{"compound": "ZrO2", "space_group": "P42/nmc", "system": "interstitial Cu", "method": "r2SCAN with HSE06 band edges", "remark": "a further charge may be stable; a lower state may be missing", "highest stable charge q [e]": 3, "lowest value of q among the stable charge states [e]": -1}